[PBEsol ΔSCF on r2SCAN geometries] monoclinic hafnium oxide, Mg_Hf-Cu_i, charge -3, atom: Mg with 7 O at 2.08 to 2.55 Å and 1 Cu at 2.53 Å, part of the defect (remark: such values missed their lab check, which had only other elements; the frozen core may make Mg's shifts 10 to 20% too large): ΔEB(Mg 2p) relative to Mg_Hf (q = -2) = -0.04 eV
[r2SCAN] a-InGaZnO (In:Ga:Zn = 2:1:2), O atom (bonded to 1 In, 1 Ga and 1 Zn; to 1 In and 2 Zn without the defect; 3.28 Å from the defect) at an O vacancy (charge 0; the missing O was bonded to 2 In and 1 Ga; nearest metals In at 1.5 Å, In at 2.0 Å, Ga at 2.1 Å, Ga at 3.2 Å and Zn at 3.4 Å) (remark: not checked against measurements; a learned potential made the glass; with the core hole its sign may differ): initial-state ΔBE(O 1s) vs. the O mean in the defect-free film = -0.55 eV, O 1s BE shift (initial state only, same atom, defective minus pristine) = 0.23 eV
[r2SCAN] hexagonal lanthanum oxide (P-3m1), Sr_La-Y_La, charge -1: Bader effective charge of an individual La atom at a distance of 4.3 Å from the defect center = 2.08 e, Bader effective charge of an individual O atom at a distance of 4.3 Å from the defect center = -1.45 e, Bader effective charge of an individual O atom at a distance of 4.5 Å from the defect center = -1.45 e
[PBEsol on r2SCAN geometries] RuAl (ruthenium aluminide) (Pm-3m), Ir_Ru defect, rich limits set by the pure elements or spontaneous vacancies, ignoring other compounds (remark: not checked against measurements): Ir impurity formation energy in the Ru-rich limit, referenced to bulk Ir = -0.85 eV, Ir impurity formation energy in the Al-rich limit, referenced to bulk Ir = -2.10 eV
[optB88-vdW on rev-vdW-DF2 geometries] pristine Re(0001), ordered monolayer of the amine C8H19N (R-NH2 → RNH2*, R = octyl), 3.81 molecules per nm², 1 per cell (remark: this kind of calculation missed its lab check; such changes were mostly too negative; noisy by about 0.05 eV): work function shift relative to the uncoated surface = -2.62 eV
[HSE06] α-quartz silica (P3_221), Ga_Si-H_i, in its lowest form at each charge (remark: not checked against measurements): hydrostatic strain-induced shift in formation energy for charge state q = 0 at ΔV/V = -1.5% = 35 meV, hydrostatic strain-induced shift in formation energy for charge state q = 0 at ΔV/V = +1.5% = -33 meV, change in defect formation energy at -2% biaxial strain in the (001) plane for charge state 0 = 102 meV, change in defect formation energy at +2% biaxial strain in the (001) plane for charge state 0 = -104 meV, E_form(ε = -1%) − E_form(ε = 0), uniaxial σ ∥ [100], q = 0, lowest-energy orientation = 4 meV, E_form(ε = +1%) − E_form(ε = 0), uniaxial σ ∥ [100], q = 0, lowest-energy orientation = -44 meV
[PBEsol on HSE06 geometries] 4H-silicon carbide, B_C-F_i, 4H polytype, charge -1, spin 1/2, on the quasi-cubic site of C, about Cs symmetry, nucleus: F with 3 Si at 1.88 to 1.93 Å and 1 B at 2.14 Å, part of the defect, 2.14 Å from the atom with the most spin (remark: this charge is never the stable one): integrated spin magnetization in the atom's Voronoi volume = 0.101 electrons
[PBEsol with a finer k-mesh on r2SCAN+rVV10 geometries] short-circuited IrO2(100)/Pca2_1-Hf0.5Zr0.5O2(001)/IrO2(100) heterostructure with each electrode terminated by its O plane, 8 cation planes thick, ordered alloy, rutile IrO2 strained to fit the film, abrupt single-domain model, polarization counted from cubic fluorite, with 1/2 O added and 1/2 H added for each outermost cation at its top interface, polarized away from the top interface (remark: the same calculation in HSE06 missed its lab check): n-type Schottky barrier with polarisation pointing away from the interface = 3.31 eV, electron injection barrier at the electrode to which the polarization points = 1.27 eV, hole barrier Φh at the interface with negative bound polarization charge = 0.74 eV, φBp at the interface where P points from the film into the electrode = 2.78 eV